First-principles data

When strontium replacing barium in tetragonal BaNb₄O₆ (barium niobium oxide) (P4/mmm) (site fraction 1/4) is calculated with DFT (r2SCAN), the density of electronic states g(E) within roughly 0.4 eV on either side of the Fermi level is 0.232 states/eV per atom.

When a neutral P-on-Al antisite in In3AlN2P2 (Pmm2) (32-atom cell) is calculated with DFT (PBEsol), the density of electronic states g(E) within roughly 0.4 eV on either side of the Fermi level is 0.098 states/eV per atom.

We ran vdW-DF-cx on monoclinic Pd₈Zn₂Sb (palladium zinc antimonide) (C2/m) and found that its density of electronic states g(E) within roughly 0.4 eV on either side of the Fermi level is 0.461 states/eV per atom.

We ran MS1 on a neutral zirconium monovacancy in cubic Hf₆Zr₂N (hafnium zirconium nitride) (Fm3̄m) (cell size N_atoms = 36) and found that its density of electronic states g(E) within roughly 0.4 eV on either side of the Fermi level is 1.002 states/eV per atom.

We ran DFT (PBEsol) on a neutral Hf vacancy (next to 8 Zn) in Hf4IrZn3 (Pmmm) (32-atom cell) and found that its density of electronic states g(E) within roughly 0.4 eV on either side of the Fermi level is 0.557 states/eV per atom.

We ran DFT (r2SCAN) on cubic TiCo₄Pt intermetallic (F4̄3m) (remark: doubtful) and found that its density of electronic states g(E) within roughly 0.4 eV on either side of the Fermi level is 1.049 states/eV per atom, its degree of spin polarisation around E_F is -56.66 % and its maximum site-projected spin moment is 1.882 μ_B.

We ran rVV10 on germanium replacing tellurium in rhombohedral PtTe (platinum telluride) (R3̄m) (site fraction 1/14) and found that its density of electronic states g(E) within roughly 0.4 eV on either side of the Fermi level is 0.493 states/eV per atom.

When neutral antisite calcium on the nickel sublattice (site 2 of 4) in monoclinic Ca₃YNi₈ intermetallic (Cm) (cell size N_atoms = 36) is calculated with DFT (PBEsol), the density of electronic states g(E) within roughly 0.4 eV on either side of the Fermi level is 0.771 states/eV per atom.